Simulation summary

DFT-r2SCAN gives a film of Ti2Pd on InGaAs2(001) a γ_int of 0.19 J m-2.

r2SCAN+rVV10 gives Pm-3m Cu3Au(110) on Pnma CaSc2O4(001) a shortest distance across the interface of 1.91 Å and an interface dipole Δ of 1.16 eV.

DFT-r2SCAN gives crystalline W3TaN4/a-Al2O3 (remark: a learned potential made the glass; this method failed its lab check) an effective work function of 4.997 eV.

r2SCAN+rVV10 with HSE06 band edges gives the cubic SrF2(111)/orthorhombic RuGa2(001) heterointerface a ΔEv (film relative to the substrate) of -6.13 eV and a ΔEc (film relative to the substrate) of 2.36 eV.